Within r²SCAN, TiNbSi4 (No. 22) is found to have a density of states within about 0.2 eV of the Fermi energy of 0.246 states/eV per atom.
Within r2SCAN+D3(BJ), Se (No. 67) (under an applied pressure of 6 GPa) is found to have a density of states within about 0.4 eV of the Fermi energy of 0.515 states/eV per atom.
Within r2SCAN+SOC, Ti2Nb3Ru5 (No. 123) (under an applied pressure of 2.5 GPa) is found to have a calculated electronic band gap of 0.00 eV.
Pb2Zn2S3Te (No. 38) was studied in SG4 (remark: doubtful: the gap is so narrow that the bands may be inverted), where its hole effective mass m_h* harmonically averaged over directions equals 0.485 m_e.
Ni2Cu2Al3 (No. 107) (+2.4% (001) biaxial strain) was studied in HSE06, where its calculated electronic band gap equals 0.00 eV.
Within PET-OMat-S (machine-learned potential), SnCdTe2 (No. 160) is found to have a volume per atom of 41.3 Å³ per atom.
TiNi7 (P-6m2) was studied in AM05, where its spin polarization near the Fermi level equals -34.71 % and its largest atomic spin magnetic moment equals 0.259 μB.
FeIr3 (Pm-3m) (-0.8% uniaxial strain along [001]) was studied in LDA, where its calculated electronic band gap equals 0.00 eV.
Within HSE06, Mg3Ga3Si2SbO14 (P321) is found to have an E_f of -2.35 eV atom⁻¹.
Zn3Be2S4Se (No. 119) was studied in r²SCAN, where its ρ_calc equals 3.884 g/cm^3, its mean nearest-neighbour (NN) spacing equals 2.247 angstrom, its unit-cell parameter a equals 3.692 angstrom, its length of lattice vector c equals 26.43 angstrom and its mean distance d_avg of the 4 nearest atoms from the Be site equals 2.205 angstrom.
Ga2Te5 (I4/m) (+2.25% shear strain between [001] and [100]) was studied in r²SCAN (remark: doubtful), where its average electron effective mass equals 0.21 m_e.
Au9Li (No. 47) was studied in PBEsol (remark: without LO-TO splitting), where its top zone-centre optical mode equals 324 cm-1.
RhNi2Cu2Al5 (P4mm) (-0.5% biaxial strain in the (001) plane) was studied in HSE06, where its density of states within about 0.2 eV of the Fermi energy equals 0.221 states/eV per atom.
Within PBEsol, LuZrSbO6 (No. 149) (constrained to the LaZrSbO6 lattice) is found to have a bulk modulus B_0 of 94 GPa.
Within PBEsol, Ir3Sn4 (No. 12) (uniaxial strain ∥ [100]: -3.6%) is found to have a calculated electronic band gap of 0.00 eV.
MgO10 (No. 123) was studied in vdW-DF-C09, where its volume per atom equals 10.6 Å³ per atom.
Pb4CdS2Te3 (No. 8) was studied in HSEsol, where its calculated E_g (direct) equals 1.096 eV.
V5Al2C3 (No. 166) (+3% shear, axes [1-100] and [11-20]) was studied in HISS, where its density of states within about 0.2 eV of the Fermi energy equals 0.355 states/eV per atom.
NaSr2Fe2N3 (No. 9) was studied in r²SCAN (remark: doubtful), where its hole effective mass m_h* harmonically averaged over directions equals 1.220 m_e.
Within LDA, CsKCa2Sb2 (No. 99) (constrained to the CsKCa2Bi2 lattice) is found to have a calculated E_g (direct) of 1.335 eV.
Within PBEsol, Sc5TiRu8In2 (No. 10) is found to have an E_f of -0.42 eV atom⁻¹.
Cr5Si (No. 65) was studied in SevenNet-l3i5 (machine-learned potential), where its volume per atom equals 11.7 Å³ per atom.
Within PBEsol, Sc2ZrPd (P4/mmm) is found to have a density of states within about 0.2 eV of the Fermi energy of 1.107 states/eV per atom and a mean Fermi velocity ⟨v_F⟩ of 3.028 10⁵ m/s.
Rh4Co6NiRu (P-1) was studied in vdW-DF2, where its density of states within about 0.4 eV of the Fermi energy equals 1.481 states/eV per atom, its spin polarization near the Fermi level equals -12.11 % and its largest atomic spin magnetic moment equals 1.550 μB.
Within PET-OMAD-S (machine-learned potential), K2Ca2SbBi (P4mm) is found to have a volume per atom of 38.7 Å³ per atom.
In the lab, Li2SnF6 (P-31m) shows a = 4.95, c = 4.56 Å (α, Li2ZrF6 type, low-temperature phase). Li2SnF6 (No. 162) was studied in HSE06, where its ρ_calc equals 4.189 g/cm^3, its mean nearest-neighbour (NN) spacing equals 1.992 angstrom, its unit-cell parameter a equals 4.963 angstrom, its length of lattice vector c equals 4.582 angstrom and its mean distance d_avg of the 6 nearest atoms from the Li site equals 2.024 angstrom.
Within r²SCAN, Pb7SnSe8 (No. 225) (+1% (001) biaxial strain, out-of-plane dimension fixed) is found to have a strain-induced change in total energy of 2.387 meV/atom and a ⟨σ_∥⟩ (tension positive) of 1.329 GPa.
CoIn8 (No. 189) (+1.5% (0001) biaxial strain) was studied in rSCAN, where its density of states within about 0.2 eV of the Fermi energy equals 0.418 states/eV per atom.
Within PBEsol, Cs4Tl4Te4SeS (No. 2) (-1.5% (001) biaxial strain) is found to have a strain-induced change in total energy of 1.262 meV/atom and a ⟨σ_∥⟩ (tension positive) of -0.313 GPa.
Within HSE06, Cs3RbOCl2 (Immm) is found to have an E_f of -1.56 eV atom⁻¹.
When Ni0.8Mo0.2 (alloy, Fm-3m) is measured, the Young's modulus is 189 GPa (film, electrodeposited, 29 wt% Mo, about 6 nm grains, nanoindentation). Within EAM (force field), MoNi4 (No. 166) (constrained to the MoPd4 lattice) is found to have a G_VRH of 15.72 GPa, an E_Hill of 43.75 GPa, a stiffness matrix element C11 of 100.8 GPa, a stiffness matrix element C12 of 59.41 GPa, a stiffness matrix element C13 of 47.60 GPa and a stiffness matrix element C33 of 95.63 GPa.
Within r²SCAN, HfZr2PdNi3Sb4 (No. 6) is found to have a ρ_calc of 8.825 g/cm^3, a mean nearest-neighbour (NN) spacing of 2.594 angstrom, a unit-cell parameter a of 6.796 angstrom, a unit-cell edge length b of 4.196 angstrom, a length of lattice vector c of 7.468 angstrom and a cell angle beta (conventional cell) of 92.61 degrees.